Crystal & System & Theory & Remark & Result \\
\hline
non-crystalline InGaZnO4 & O atom (bonded to 2 In, 1 Ga and 1 Zn; 2.94 Å from the defect) at an O vacancy holding one H (charge +1; as H on metal; the missing O was bonded to 1 In and 2 Ga; nearest metals Ga at 1.9 Å, Ga at 2.1 Å, In at 2.3 Å, Zn at 2.8 Å and Zn at 3.1 Å) & HSE06 on r²SCAN geometries & such values missed their lab check; a learned potential made the glass; includes a lasting rearrangement of the glass & quadrupole coupling C_Q of ¹⁷O -1.88 MHz \\
a-InGaZnO (In:Ga:Zn = 1:2:1) & O atom (bonded to 1 In, 1 Ga and 1 Zn; 2.84 Å from the defect) at an O vacancy holding two H (charge 0; as two H on metals; the missing O was bonded to 3 In; nearest metals In at 2.1 Å, In at 2.1 Å, In at 2.1 Å, Ga at 3.2 Å and Zn at 3.7 Å) & LAK on r²SCAN geometries & such values missed their lab check; a learned potential made the glass & quadrupole coupling C_Q of ¹⁷O 3.93 MHz \\
a-InGaZnO (In:Ga:Zn = 4:1:1) & O atom (bonded to 2 In and 2 Ga at 1.95 to 2.28 Å), defect-free, quenched sample 1 & LAK on r²SCAN geometries & such values missed their lab check; a learned potential made the glass & quadrupole coupling C_Q of ¹⁷O 1.93 MHz \\
non-crystalline Ga2O3 & O atom (bonded to 3 Ga; 3.11 Å from the defect) at an O vacancy holding two H (charge +2; as one H on metal and a hydroxyl; the missing O was bonded to 3 Ga; nearest metals Ga at 1.8 Å, Ga at 1.8 Å, Ga at 2.6 Å, Ga at 3.1 Å and Ga at 3.5 Å) & HSE06 on r²SCAN geometries & such values missed their lab check; a learned potential made the glass & quadrupole coupling C_Q of ¹⁷O 5.49 MHz \\
amorphous indium-gallium oxide (1:1 In:Ga) & O atom (bonded to 2 In and 1 Ga; 2.93 Å from the defect) at interstitial H (charge -1; as a hydroxyl; nearest metals Ga at 2.6 Å, In at 2.6 Å, In at 2.6 Å, In at 2.7 Å and In at 3.2 Å) & HSE06 on r²SCAN geometries & such values missed their lab check; a learned potential made the glass; it may ionize in a larger cell; metals trap two of the electrons, and in HSE06 such forms are almost never as stable as charge +1 & quadrupole coupling C_Q of ¹⁷O 6.07 MHz \\
amorphous indium-gallium oxide (1:5 In:Ga) & O atom (bonded to 2 Ga; to 3 Ga without the defect; 1.61 Å from the defect) at interstitial H (charge -1; as a hydroxyl; nearest metals Ga at 2.4 Å, Ga at 2.4 Å, In at 2.5 Å, In at 2.6 Å and Ga at 3.0 Å) & DFT-r2SCAN & such values missed their lab check; a learned potential made the glass; metals trap two of the electrons, and in HSE06 such forms are almost never as stable as charge +1 & quadrupole coupling C_Q of ¹⁷O -4.48 MHz; field-gradient asymmetry η 0.76 \\
amorphous gallium-zinc oxide (1:5 Ga:Zn) & O atom (bonded to 1 Ga and 3 Zn at 1.87 to 2.08 Å), defect-free, quenched sample 1 & r²SCAN with semicore states & such values missed their lab check; a learned potential made the glass & quadrupole coupling C_Q of ¹⁷O -3.06 MHz \\
amorphous gallium-zinc oxide (1:2 Ga:Zn) & O atom (of a hydroxyl; neighbours Ga at 1.89 Å (which has 4 O), Ga at 2.05 Å (5 O); H at 1.008 Å; 1.01 Å from the defect) at interstitial H (charge -1; as a hydroxyl; nearest metals Ga at 2.3 Å, Ga at 2.5 Å, Ga at 2.6 Å, Zn at 3.1 Å and Zn at 3.1 Å) & DFT-r2SCAN & such values missed their lab check; a learned potential made the glass; metals trap two of the electrons, and in HSE06 such forms are almost never as stable as charge +1 & quadrupole coupling C_Q of ¹⁷O 5.54 MHz; field-gradient asymmetry η 0.30 \\
non-crystalline In2O3 & O atom (bonded to 4 In; 2.60 Å from the defect) at interstitial H (charge -1; as H on metal; nearest metals In at 1.8 Å, In at 1.9 Å, In at 3.2 Å, In at 3.3 Å and In at 3.4 Å) & DFT-r2SCAN & such values missed their lab check; a learned potential made the glass; usually not the lowest form at this charge; includes a lasting rearrangement of the glass; the sign means little, as η is near 1 & quadrupole coupling C_Q of ¹⁷O 1.42 MHz; field-gradient asymmetry η 0.97 \\
a-InGaZnO (In:Ga:Zn = 1:3:6) & O atom (bonded to 1 In, 1 Ga and 1 Zn at 1.87 to 2.20 Å), defect-free, quenched sample 2 & DFT-r2SCAN & such values missed their lab check; a learned potential made the glass & quadrupole coupling C_Q of ¹⁷O 4.16 MHz; field-gradient asymmetry η 0.54 \\
a-InGaZnO (In:Ga:Zn = 2:1:2) & O atom (bonded to 3 In and 1 Zn; 3.78 Å from the defect) at interstitial H (charge -1; as a hydroxyl; nearest metals Ga at 2.3 Å, In at 2.4 Å, In at 2.6 Å, Zn at 2.7 Å and In at 2.9 Å) & HSE06 on r²SCAN geometries & such values missed their lab check; a learned potential made the glass; metals trap two of the electrons, and in HSE06 such forms are almost never as stable as charge +1 & quadrupole coupling C_Q of ¹⁷O 2.83 MHz \\
amorphous indium-zinc oxide (2:1 In:Zn) & O atom (bonded to 2 In and 2 Zn at 1.96 to 2.14 Å), defect-free, quenched sample 1 & DFT-r2SCAN & such values missed their lab check; a learned potential made the glass & quadrupole coupling C_Q of ¹⁷O 2.55 MHz; field-gradient asymmetry η 0.58 \\
a-InGaZnO (In:Ga:Zn = 5:1:3) & O atom (bonded to 3 In and 1 Zn; 3.42 Å from the defect) at an O vacancy holding one H (charge -1; as H on metal; the missing O was bonded to 3 In and 1 Zn; nearest metals In at 1.7 Å, Zn at 2.1 Å, In at 2.5 Å, In at 2.6 Å and In at 3.4 Å) & DFT-r2SCAN & such values missed their lab check; a learned potential made the glass; it may ionize in a larger cell; metals trap two of the electrons, and in HSE06 such forms are almost never as stable as charge +1; the sign means little, as η is near 1 & quadrupole coupling C_Q of ¹⁷O -1.72 MHz; field-gradient asymmetry η 0.99 \\
amorphous In-Ga-Zn oxide (In:Ga:Zn = 4:2:3) & O atom (of a hydroxyl; neighbours In at 2.20 Å (which has 5 O), In at 2.23 Å (6 O), Zn at 2.31 Å (3 O); H at 0.981 Å; 0.98 Å from the defect) at interstitial H (charge -1; as a hydroxyl; nearest metals Zn at 2.6 Å, In at 2.6 Å, In at 2.7 Å, Ga at 2.8 Å and Ga at 3.1 Å) & LAK on r²SCAN geometries & such values missed their lab check; a learned potential made the glass; it may ionize in a larger cell; metals trap two of the electrons, and in HSE06 such forms are almost never as stable as charge +1 & quadrupole coupling C_Q of ¹⁷O -5.57 MHz; field-gradient asymmetry η 0.39 \\
amorphous indium-gallium oxide (3:1 In:Ga) & O atom (bonded to 4 In at 2.12 to 2.50 Å), defect-free, quenched sample 3 & LAK on r²SCAN geometries & such values missed their lab check; a learned potential made the glass & quadrupole coupling C_Q of ¹⁷O 2.81 MHz \\
a-InGaZnO (In:Ga:Zn = 1:1:2) & O atom (bonded to 2 In and 1 Zn; 3.79 Å from the defect) at an O vacancy holding one H (charge -1; as H on metal; the missing O was bonded to 1 In and 2 Zn; nearest metals Zn at 1.9 Å, Zn at 2.3 Å, Zn at 2.9 Å, In at 2.9 Å and Zn at 3.3 Å) & HSE06 on r²SCAN geometries & such values missed their lab check; a learned potential made the glass; it may ionize in a larger cell; metals trap two of the electrons, and in HSE06 such forms are almost never as stable as charge +1; includes a lasting rearrangement of the glass & quadrupole coupling C_Q of ¹⁷O -5.00 MHz \\